First-principles data

the gas-phase dissociative ionization e⁻ + SbBr2(NH2) → SbBr2⁺ + NH2 + 2 e⁻ was studied in CCSD(T)//ωB97X-D3(BJ) (remark: not checked against measurements), where its 0 K thermochemical threshold energy equals 10.89 eV.
Within binary-encounter-Bethe (BEB) theory on Hartree-Fock orbitals with an ωB97M-V threshold, gaseous Ti(iPr)Cl3 (name: trichloro(isopropyl)titanium) (remark: not checked against measurements; Hartree-Fock's electronic state may differ from DFT's) is found to have a total electron-impact ionization cross section at 10 eV of 0.0381 Å², a total electron-impact ionization cross section at 12 eV of 0.265 Å², a total electron-impact ionization cross section at 15 eV of 1.77 Å², a total electron-impact ionization cross section at 20 eV of 6.45 Å², a total electron-impact ionization cross section at 30 eV of 13.0 Å² and a total electron-impact ionization cross section at 50 eV of 18.4 Å².
HCO adsorbed on Mo(110) precovered with 10.7 O per nm² (1.12 nm² cell) was studied in rev-vdW-DF2 (remark: the layer has a lower arrangement that the search missed), where its shortest C-Mo distance (adsorbate C, surface Mo) equals 2.11 Å, its shortest O-Mo distance (adsorbate O, surface Mo) equals 2.16 Å, its d(C–H) in the adsorbate equals 1.10 Å and its d(C–O) in the adsorbate equals 1.38 Å.
Within r2SCAN with semicore states, a Ga atom (bonded to 4 O at 1.76 to 1.96 Å) in amorphous oxide with a metal composition of In:Ga:Zn = 1:3:6 (defect-free, quenched sample 1) (remark: such values missed their lab check; a learned potential made the glass) is found to have a ⁷¹Ga QCC (C_Q) of -36.5 MHz.
monoclinic LaPt2Ge2 (P21/c) (r2SCAN structure, axes b < c < a) was studied in DFT (PBEsol), where its ρλ product (constant mean free path, from the direction-averaged conductivity) equals 20.7 ×10⁻¹⁶ Ω m².
The reaction [C2H6N]* + Ru(tmm)(CO)3 → [C2H6N]Ru(tmm)(CO)2* + CO (Ru(tmm)(CO)3 = tricarbonyl(trimethylenemethane)ruthenium) at a full inhibitor layer of bis(dimethylamino)dimethylsilane (bound by SiMe2(NMe2)2 → SiC4H12N* + C2H6N*; 1.3 per nm²) on bare C54-TiSi2(001) (1.57 nm² cell) was studied in optB88-vdW//r2SCAN+rVV10 (remark: not checked against measurements; a higher saddle may lie on the way; from a constrained structure, not a true saddle; the constraint may raise the top; the slab has a lower form; the true top may be higher), where its apparent activation energy relative to the separated reactants equals 2.36 eV and its activation barrier from the adsorbed state equals 3.48 eV.
Within rev-vdW-DF2, the band of the antisymmetric deformation of CH3 bonded to Si (2 modes per cell) at the reacting site after the step SiH3CH3(g) → SiH2CH3* + H* (at the two atoms of one dimer (bare Si and bare Si)) on (2×1) reconstruction of clean Si(001) (2.4 nm² cell) (remark: the product may have lower forms) is found to have an intensity-weighted mean harmonic frequency of 1399 1/cm.
Within optB86b-vdW, R-stacked bilayer MoSe2 sliding from the AbA BcB to the AbA CaC configuration (under a vertical pressure of 2 GPa, sites lettered from the bottom, anions in capitals) (remark: not checked against measurements) is found to have a lattice parameter fixed to that of the isolated monolayer of 3.291 Å, an electrostatic potential step change (top − bottom, in vacuum) of 154.9 mV, a switchable P_2D (half the absolute change in vertical dipole per area) of 0.686 pC/m, a 2D stiffness coefficient C11 of a single layer of 116.4 N/m and a 2D stiffness coefficient C12 of a single layer of 25.3 N/m.
Ge substituting for Si in low quartz (silicon dioxide) (charge -1, spin 1/2, about C1 symmetry, nucleus: O with 1 Si at 1.59 Å and 1 Ge at 1.88 Å, 1.88 Å from the atom with the most spin, mean of 2 alike) was studied in r2SCAN on HSE06 geometries (remark: a lower, rearranged state exists; in a test radical the isotropic part was over 25% off the all-electron value), where its isotropic part of the ¹⁷O hyperfine tensor equals -143 MHz and its ¹⁷O anisotropic HFCC A_aniso (A∥ = A_iso + 2A_aniso) equals -32.0 MHz.
a regular Al-O bond near the interface of Al2O3 on As-terminated In0.5Ga0.5As(001) (1.0 Å into the amorphous Al2O3 from interface 1, the upper As-terminated (001) face of In0.5Ga0.5As against Al2O3, total charge 0, reaction: Al-O + H2 → Al-H + H-O) was studied in r2SCAN + transition-state theory with a kT/h prefactor (remark: one path at one site in one model; the bonds that change differ from those named; not checked against measurements), where its log10(k_f/s⁻¹) with zero-point energy correction at 125 °C equals -15.6, its log10(k_f/s⁻¹) with zero-point energy correction at 400 °C equals -3.7, its base-10 logarithm of the reverse rate constant (s⁻¹) including zero-point energy at 125 °C equals 10.6 and its base-10 logarithm of the reverse rate constant (s⁻¹) including zero-point energy at 400 °C equals 11.7.
Within r2SCAN on HSE06 geometries, a pair made of an O vacancy and Mg substituting for Al in corundum (aluminum oxide) (charge 0, spin 1/2, about C1 symmetry, nucleus: O with 4 Al at 1.85 to 2.00 Å, 1.96 Å from the atom with the most spin) is found to have a ¹⁷O quadrupolar coupling constant C_Q of 2.73 MHz and a Voronoi spin population of the atom of 0.039 electrons.
the aqueous cleavage of the Si-O bond of SiF2-O in the ring SiF2O(SiH2O)4 (a cluster model of SiO2) by water (3 further explicit waters, in pure water, associative path) was studied in LC-ωPBE-D3(BJ)/SMD//B3LYP-D4 (remark: this method missed its lab check; in ωB97M-V/SMD it lies below a neighboring minimum, so is no barrier from that side), where its Gibbs free energy of the second transition state (H transfer) relative to the separated reactants at 25 °C equals 14.9 kJ mol⁻¹, its TS3 free energy referenced to the free reactants (H transfer, 25 °C) equals 32.5 kJ mol⁻¹ and its TS4 Gibbs energy ΔG referenced to the separate reactants at 25 °C (Si–O bond rupture) equals 40.7 kJ mol⁻¹.
the gas-phase dissociative ionization e⁻ + Rh(Me-amd)(cod) → Rh(cod) + Me-amd⁺ (rearranged) + 2 e⁻ (Me-amd: N,N'-dimethylacetamidinato, cod: 1,5-cyclooctadiene) was studied in r2SCAN-D4//ωB97X-D3(BJ) (remark: not checked against measurements), where its 0 K thermochemical threshold energy equals 12.07 eV.
Within ωB97M-V//ωB97X-D3(BJ), the gas-phase dissociative electron attachment e⁻ + AuMe → Au⁻ + CH3 (remark: not checked against measurements) is found to have a 0 K thermochemical threshold energy of 0.64 eV.
thermal AB-cycle ALD of Al3Ti (A = Ti(CH3)Cl3, B = Al(C2H5)3) on Al-terminated Al3Ti(110) (doses: 10 Pa for 2 s then 100 Pa for 10 s, with 5 s purges) was studied in a mean-field microkinetic model on optB88-vdW//rev-vdW-DF2 (worse than guessing on published processes) (remark: this model missed its lab check; the model has no sink for the precursor's carbon, so any that stays limits growth; saturation is unsure, as dense layers rebuild the surface; growth, with solid TiC favoured; the co-reactant alone keeps depositing its own metal), where its net growth per cycle (GPC) of Al at 400 °C equals 1.3 atoms/nm² and its net growth per cycle (GPC) of Ti at 400 °C equals 0.62 atoms/nm².
the first transition state in the aqueous cleavage of the Si-Si bond of Si(OSiH3)2(SiH3)-SiH3 (a cluster model of silicon under its native oxide) by HF (3 further explicit waters, etchant at 1 mol/L, associative path; at this point: Si-F forms and 2 H transfers) was studied in B3LYP-D4/C-PCM, where its distance between the central Si and the leaving Si equals 2.350 Å, its magnitude of the imaginary wavenumber equals 494 1/cm, its silicon–fluorine separation along the forming bond equals 1.942 Å and its ∠(forming bond, bond to LG) equals 88 °.
w-AlN:B with B at 8.33% of cation sites ((0001) film at 0% biaxial strain, one quasi-random Al44B4N48 cell, uniform polarization reversal through the layered hexagonal structure) was studied in r2SCAN+rVV10, where its P_s along c (ΔP/2) equals 138.9 μC/cm², its average anion displacement relative to the cations equals 1.162 Å and its path-averaged effective charge of an anion equals -2.97 e.
O-site vacancy in amorphous quaternary In–Ga–Zn–O, In:Ga:Zn = 3:1:1 (mean over sites) was studied in DD-PBE0 (remark: a learned potential made the glass; may be too deep; leaves out levels buried in the valence band, so may be too shallow; some of its traps are shallow in r2SCAN, and may ionise in a larger cell), where its occupied defect Kohn–Sham eigenvalue relative to the CBM, charge 0 equals -1.69 eV.
the gas-phase oxidative addition MoBr4 + NH3 → MoH(NH2)Br4 was studied in r2SCAN-D4//ωB97X-D3(BJ) (remark: the same calculation in ωB97M-V missed its lab check on transition metals' reaction enthalpies), where its enthalpy of reaction at 298 K equals 74.8 kJ mol⁻¹.
substitutional Ga on the Si site 3.5 Å below the Ni-terminated δ-Ni2Si(100) surface (axes b < a < c) was studied in r2SCAN+rVV10 on rescaled rev-vdW-DF2 geometries (remark: the same calculation in rev-vdW-DF2 missed its lab check on pure metals; the clean slab may be magnetic), where its Ga-on-Si defect formation energy E_f (chemical potentials: gas-phase GaH3 − 3/2 H2 for Ga, elemental solid for Si) equals -0.93 eV.
A pair made of an O vacancy and Y substituting for Hf in HfZrO4 (HZO) (Pc) (polar orthorhombic phase, Hf and Zr in alternate (001) planes, charge +1, on the O site with 2 Hf at 2.04 to 2.13 Å and 1 Zr at 2.17 Å, atom: O with 2 Zr at 2.12 to 2.24 Å, 1 Hf at 2.17 Å and 1 Y at 2.27 Å, 2.3 Å from the defect) was studied in HSE06 ΔSCF on r2SCAN geometries (remark: such values missed their lab check), where its O 1s binding energy shift with respect to the corresponding site in the pristine bulk equals -0.16 eV and its O 1s binding energy minus its site-averaged value in the defect-free lattice equals 0.08 eV.
An O atom (bonded to 4 Zn; 3.86 Å from the defect) at interstitial H (charge +1; as a hydroxyl; nearest metals Zn at 2.4 Å, Zn at 2.6 Å, Zn at 2.6 Å, Zn at 2.6 Å and Zn at 2.7 Å) in non-crystalline Ga-Zn oxide of metal composition Ga:Zn = 1:5 was studied in DFT (r2SCAN) (remark: not checked against measurements; a learned potential made the glass; without the cell's charged background, about 0.2 eV higher per unit of positive charge; with the core hole its sign may differ), where its initial-state contribution to the O 1s binding energy shift from the average over O atoms in the defect-free film equals 0.74 eV and its initial-state O 1s core-level binding energy shift relative to the same atom in the defect-free structure equals 0.11 eV.
Within scalar-relativistic r2SCAN, an isolated pair of neutral Cl and Pb atoms (lowest electronic state found, positive if the Pb end is positive) is found to have an electric dipole moment at an internuclear distance of 2.2 Å of 1.69 D.
Within PBEsol on HSE06 geometries, a vacancy of Si next to interstitial H in zinc-blende SiGe (F-43m) (an ordered alloy, charge -2, spin 1/2, about Cs symmetry) is found to have a sum of Ge atomic spin populations of 0.55 electrons, a sum of H atomic spin populations of 0.02 electrons and a sum of Si atomic spin populations of 0.43 electrons.
Within hybrid DFT (HSE06), Hf0.5Zr0.5O2 with the monoclinic P21/c structure and dual cation substitution by Sc (3.12%) and Ta (3.12%) (stress-free, one quasi-random Hf15Zr15ScTaO64 cell) (remark: not checked against measurements) is found to have a calculated band gap (counting any defect levels) of 5.2 eV.
Fe on In's site in bixbyite In2O3 (Ia-3) (charge +1, spin 2, on the In site with 6 O at a mean 2.19 Å, about C2 symmetry, nucleus: Fe with 6 O at 1.87 to 2.15 Å, part of the defect and with the most spin) was studied in DD-PBE0 on HSE06 geometries, where its Voronoi spin population of the atom equals 3.734 electrons.
Within r2SCAN+rVV10, ZB Al0.67Sc0.33N containing 2.08% calcium and 2.08% hafnium (cation basis) (stress-free, one quasi-random Al30Sc16HfCaN48 cell) is found to have an ECN(Hf) of 4.0, a mean bond length of hafnium atoms of 2.040 Å, an ECN(N) of 3.8 and a mean bond length of nitrogen atoms of 1.958 Å.
Within DFT (r2SCAN), an interstitial O atom in AuAl2 (purple gold) (Fm-3m) (most stable site, O next to 2 Al) is found to have a nearest O–Al separation of 1.73 Å and a distance between the O atom and the closest Al site of the perfect lattice of 1.51 Å.
Within B2GP-PLYP-D3(BJ)//ωB97X-D3(BJ), the gas-phase dissociative electron attachment e⁻ + SiH(vinyl) → Si(vinyl)⁻ + H (remark: not checked against measurements) is found to have a 0 K thermochemical threshold energy of 2.13 eV.
the O-site N dopant in amorphous InGaZnO (In/Ga/Zn = 4/2/3) (at an O site originally bonded to Ga at 1.82 Å, Zn at 1.97 Å, Zn at 2.02 Å, In at 2.26 Å) was studied in DD-PBE0 (remark: a learned potential made the glass; not checked against measurements, and a related check on crystals missed; a single hole may be bound too weakly; one site in one model), where its donor level (+1/0) below E_c equals 1.18 eV, its acceptor level (0/−1) below E_c equals 1.38 eV, its donor level (+1/0) above E_v equals 1.82 eV and its acceptor level (0/−1) above E_v equals 1.62 eV.
Within rev-vdW-DF2, CH3C adsorbed on Al/Ir-terminated IrAl(110) (1.02 nm² cell) (remark: lies above a mixture of thinner and denser layers in rev-vdW-DF2) is found to have an electron work function at a surface coverage of 8.8 nm⁻² of 3.61 eV and an adsorbate Bader charge, averaged over the adlayer, at 8.8 adsorbates/nm² of -0.81 e.
gaseous WHCl4 (name: tetrachlorohydridotungsten) was studied in ωB97X-D3(BJ), where its Hirshfeld charge on W equals 0.48 e, its Hirshfeld charge on H equals -0.04 e, its least positive Hirshfeld partial charge among the chlorine atoms equals -0.14 e, its most positive chlorine Hirshfeld atomic charge equals -0.04 e, its Hirshfeld N_α − N_β for the W atom equals 0.76 and its Hirshfeld N_α − N_β for the H atom equals -0.01.